DFT results

BAl3N4 (#12) by GLLB-SC → mean electron mass 1.01 m_e
Pb2Zr7O16 (#148) by DFT-PBEsol (remark: doubtful) → mean electron mass 0.84 m_e
Ba2InNbO6 (#123), -0.5% biaxial strain in the (001) plane by DFT-PBE (remark: doubtful: the gap is so narrow that the bands may be inverted) → mean electron mass 0.46 m_e
La2I3Br3 (#174), -3% biaxial strain in the (11-20) plane by DFT (LDA) → mean electron mass 1.33 m_e
CsSrBr3 (#62), -2.25% uniaxial strain along [010], other dimensions held by DFT-PBEsol → mean electron mass 0.34 m_e
Cu2InAlO4 (#164), +0.8% biaxial strain in the (0001) plane by RPBE → mean electron mass 0.52 m_e
Pb2ZrSnO6 (#99), -1% biaxial strain in the (110) plane by DFT-PBEsol → mean electron mass 0.34 m_e
AlGa2N3 (P-3m1) by DFT-PBE → mean electron mass 0.27 m_e
Sc4AsN3 (#8) by DFT (LDA) → mean electron mass 0.75 m_e
normal spinel Zn2SnO4 (#227) by DFT-PBE → mean electron mass 0.16 m_e; vs measured: electron mass 0.23 m_e
TiWO5 (#26), +0.75% shear strain between [001] and [010] by DFT-PBE (remark: doubtful: the cell may not be fully relaxed) → mean electron mass 1.01 m_e
CdHgZr2S6 (#155), +1.6% biaxial strain in the (0001) plane by DFT-PBEsol → mean electron mass 0.40 m_e
Li5TaO5 (#12), +0.8% uniaxial strain along [100] by rSCAN (remark: doubtful) → mean electron mass 0.97 m_e
MgCd2Zn3O6 (P3m1), +2% biaxial strain in the (0001) plane, other dimensions held by PBE+D3(BJ) → mean electron mass 0.12 m_e
SnSi4C5 (#160), +3% biaxial strain in the (0001) plane, other dimensions held by DFT-PBEsol → mean electron mass 0.36 m_e
B4PN3 (#215) by RPBE → mean electron mass 0.36 m_e
YScAlN3 (#156), +0.8% uniaxial strain along [1-100] by DFT-PBE (remark: doubtful) → mean electron mass 0.30 m_e
PbSnI4 (#166), +1.5% biaxial strain in the (0001) plane by optB88-vdW → mean electron mass 0.38 m_e
LaLuAl2O6 (#155), +3% biaxial strain in the (0001) plane, other dimensions held by PBE+D3(BJ) → mean electron mass 0.40 m_e
tetragonal scheelite NaO4I, -3% biaxial strain in the (001) plane by DFT (LDA) → mean electron mass 0.49 m_e
Ba2PbWO6 (#87), on the lattice of Ba2CaWO6 by DFT-PBEsol → mean electron mass 0.61 m_e
HgZn4S5 (#160) by DFT-PBE → mean electron mass 0.14 m_e
Zn2PbO4 (#227) by mBJ → mean electron mass 0.25 m_e
In3GaSe2S2 (#156), -3% biaxial strain in the (0001) plane by PBEsol+D3(BJ) → mean electron mass 0.13 m_e
Pb2HfTiO6 (P4mm) by DFT-PBEsol (remark: doubtful) → mean electron mass 0.48 m_e
MgZn3O4 (#8), -1% uniaxial strain along [001] by DFT-PBEsol → mean electron mass 0.20 m_e
Ruddlesden-Popper Sr2ZrO4 (I4/mmm), at 12 GPa by DFT-PBE (remark: doubtful) → mean electron mass 0.49 m_e
Pb2AlNbO6 (#123), +0.5% biaxial strain in the (001) plane by DFT (LDA) (remark: doubtful) → mean electron mass 0.40 m_e
AlNbO4 (P-4m2) by LAK (remark: doubtful) → mean electron mass 0.78 m_e
CdZn3Se2Te2 (#6), -2.4% biaxial strain in the (001) plane by DFT-r2SCAN → mean electron mass 0.11 m_e
Au2BiScO4 (#164), on the lattice of Au2BiGaO4 by vdW-DF-cx → mean electron mass 0.41 m_e
RbSnBr3 (#221) by DFT-PBEsol (remark: doubtful: the gap is so narrow that the bands may be inverted) → mean electron mass 0.06 m_e